Formula; Symmetry; Case; Theory; Remark; ¹⁷⁷Hf Fermi contact hyperfine interaction [MHz]; Axial part (A∥ − A_iso)/2 of the ¹⁷⁷Hf hyperfine tensor [MHz]
monoclinic hafnium oxide; P2_1/c; W dopant on a Hf site next to a La dopant on a Hf site, charge 0, spin 1/2, about C1 symmetry, nucleus: Hf with 7 O at 2.04 to 2.22 Å, 3.38 Å from the atom with the most spin; r2SCAN on HSE06 geometries; "hardly checked against measurements for such a metal; the isotropic part lacks core polarization"; 25.5; 0.71